According to HSE06 hybrid DFT, the (11-20) surface plane of YCo₂Zn (space group R3m, no. 160) (4.0 Å slab) has a calculated band gap of 0.00 eV.
According to r2SCAN meta-GGA, Zr₂MoRh (space group Fm-3m, no. 225) has a lattice constant a of 6.589 Å.
At the r2SCAN meta-GGA level, the (100) surface plane of InGa₅N₆ (space group C2, no. 5) (14.6 Å slab) shows a surface energy of 1.91 J/m2.
At the HSE06 hybrid DFT level, the (11-20) surface plane of SrIrCuZn (space group R3m, no. 160) (10.7 Å slab) shows a calculated band gap of 0.00 eV.
At the GGA-PBEsol level, BaPd4Ge4 (space group I4/m) shows a density of states within about 0.2 eV of the Fermi level of 0.306 states/eV per atom.
At the LAK level, the (100) surface of Mo2RuTe4 (space group P-1) (13.8 Å film) shows an electron affinity of 4.28 eV.
According to rMS-RPBEl, the neutral V_Sn defect in ScPdSn (space group P-62c, no. 190) (36-atom cell, chemical potentials of the pure elements) (remark: doubtful: it includes the strain energy of another functional's geometry) has a formation energy of 2.63 eV.
At the r2SCAN meta-GGA level, Ba₂Se₃ (space group I4₁md, no. 109) shows a volume of 32.5 Å³/atom.